First-principles data

Task: estimate the PBE result for HfVMoC2 (space group R3m) (remark: doubtful).
Answer: density of states N(E) averaged over approximately E_F ± 0.2 eV 0.328 states/eV per atom

Q: What does PBE give for NiAgCu2 (space group R-3m)?
A: The density of states N(E) averaged over approximately E_F ± 0.2 eV is 0.530 states/eV per atom, the Fermi velocity averaged over the Fermi surface is 5.491 10⁵ m/s, the spin polarisation near the Fermi level is -15.16 % and the maximum local spin moment is 0.189 μ_B.

Task: estimate the PBE result for Pd2GeSi (space group P21) (biaxial ε_∥ = +3%, (100) plane).
Answer: density of states N(E) averaged over approximately E_F ± 0.2 eV 0.289 states/eV per atom

Task: estimate the PBE result for TlNbSi2 (space group P63mc).
Answer: density of states N(E) averaged over approximately E_F ± 0.2 eV 0.600 states/eV per atom

Q: What does PBEsol give for Pt6ZnSn (space group P4/mmm) (-2.4% uniaxial strain along [001])?
A: The density of states N(E) averaged over approximately E_F ± 0.2 eV is 0.705 states/eV per atom, the strain energy E_s is 3.999 meV per atom and the uniaxial stress (tension positive) is -3.277 GPa.

Task: estimate the SCAN result for Ru3Co (space group Imm2).
Answer: density of states N(E) averaged over approximately E_F ± 0.2 eV 0.894 states/eV per atom, Fermi velocity averaged over the Fermi surface 4.338 10⁵ m/s, spin polarisation near the Fermi level -1.86 % and maximum local spin moment 1.375 μ_B

Task: estimate the LDA result for Fe3Co2Mn (space group P4/mmm) (on the lattice of Fe3Co2Pt).
Answer: density of states N(E) averaged over approximately E_F ± 0.2 eV 0.873 states/eV per atom, spin polarisation near the Fermi level -5.09 % and maximum local spin moment 2.842 μ_B

Q: What does PBE give for Ru2NiAl (space group Fm-3m)?
A: The density of states N(E) averaged over approximately E_F ± 0.2 eV is 1.123 states/eV per atom and the Fermi velocity averaged over the Fermi surface is 2.741 10⁵ m/s.

Q: What does PBE give for Ti2TaAl3 (space group Pmmm) ((100) in-plane biaxial strain of +3%, no out-of-plane cell relaxation)?
A: The density of states N(E) averaged over approximately E_F ± 0.2 eV is 0.685 states/eV per atom, the strain energy E_s is 27.56 meV per atom and the average of the two in-plane principal stresses (tension taken as positive) is 7.996 GPa.

Q: What does LDA give for SrTaNb2O6 (space group Amm2) (remark: doubtful)?
A: The density of states N(E) averaged over approximately E_F ± 0.2 eV is 0.334 states/eV per atom.

Q: What does LDA give for Ti2VCu3 (space group P3m1)?
A: The density of states N(E) averaged over approximately E_F ± 0.2 eV is 0.884 states/eV per atom.

Task: estimate the r2SCAN result for SnSiGe2 (space group P63mc) (+1.6% biaxial strain in the (0001) plane).
Answer: density of states N(E) averaged over approximately E_F ± 0.2 eV 0.028 states/eV per atom, strain energy E_s 6.166 meV per atom and average of the two in-plane principal stresses (tension taken as positive) 2.369 GPa

Task: estimate the PBEsol result for SiGe (space group P63/mmc).
Answer: density of states N(E) averaged over approximately E_F ± 0.2 eV 0.364 states/eV per atom, Fermi velocity averaged over the Fermi surface 11.19 10⁵ m/s, G_VRH 27.72 GPa, Hill-averaged Young's modulus 74.75 GPa and relative energy E_rel (reference: P3m1 structure) 242.9 meV per atom

Task: estimate the RPBE result for ZrTiN2 (space group P4/mmm).
Answer: density of states N(E) averaged over approximately E_F ± 0.2 eV 0.435 states/eV per atom and Fermi velocity averaged over the Fermi surface 6.992 10⁵ m/s

Task: estimate the r2SCAN result for TaMo2 (space group Fmmm) (cell parameters taken from WMo2).
Answer: density of states N(E) averaged over approximately E_F ± 0.2 eV 0.478 states/eV per atom and Fermi velocity averaged over the Fermi surface 8.017 10⁵ m/s

Task: estimate the r2SCAN result for Ag5CuBi2 (space group Pmm2).
Answer: density of states N(E) averaged over approximately E_F ± 0.2 eV 0.333 states/eV per atom